Within r2SCAN, the (311) surface of V2O5 (C2/m) (ending in O over V and O) is found to have a surface energy of 0.35 J/m².
Within r2SCAN+U, the (010) surface plane of ZnVP$_2$O$_7$ (#14) (outermost layer Zn, subsurface V) is found to have a surface energy of 1.04 J/m².
Within r2SCAN, the (010) surface plane of KYb(BH$_4$)$_4$ (#15) (outermost layer 2 H, subsurface 2 H, a half layer of H, 2 B and 2 H) is found to have a surface energy of 0.10 J/m².
Within r2SCAN, the (001) surface plane of HfPdGe (#11) (outermost layer Pd, subsurface Ge and Hf) is found to have a surface energy of 1.89 J/m².
Within r2SCAN, the (107) surface plane of Ce$_3$Rh$_4$Si$_4$ (#71) (outermost layer Rh, subsurface Rh and Si) is found to have a surface energy of 1.35 J/m².
The (101) surface plane of MgBeS$_2$ (#122) (outermost layer a half layer of S, subsurface Mg) was studied in r2SCAN, where its surface energy equals 0.78 J/m².
Within r2SCAN, the (111) surface of B2 YZn (Pm-3m) (ending in half a plane of Zn over Y) is found to have a surface energy of 1.29 J/m².
The (301) surface plane of Sc$_4$ZrO (#15) (outermost layer Sc$_4$ZrO, subsurface Sc$_4$ZrO) was studied in r2SCAN, where its surface energy equals 1.42 J/m².
Within r2SCAN, the (100) surface plane of RbAlF$_4$ (rubidium tetrafluoroaluminate) (#127) (outermost layer F, subsurface RbAlF$_2$) is found to have a surface energy of 0.52 J/m².
The (40-1) surface plane of Ag$_2$HfTe$_3$ (#12) (outermost layer Te, subsurface a half layer of Ag and Te) was studied in r2SCAN+rVV10, where its surface energy equals 0.36 J/m².
The (100) surface of Sr2TiMoO6 (C2/m) (ending in 2 O over Sr2TiMoO2) was studied in r2SCAN+U, where its surface energy equals 1.22 J/m².
Within r2SCAN, a (100)-oriented surface of AgSnO(PO4) (#15) (O-terminated, with O and AgSnOP beneath) is found to have a surface energy of 0.59 J/m².